Calculated properties

crystal & space group & system & theory & density of states within about 0.2 eV of the Fermi level [states/eV per atom] \\
\hline
Ta$_{5}$SbAs$_{3}$ & Cm & +1% equibiaxial strain in (001) & PBE & 0.349 \\
ScHf5 & P-62m & at 3 GPa & r2SCAN & 0.591 \\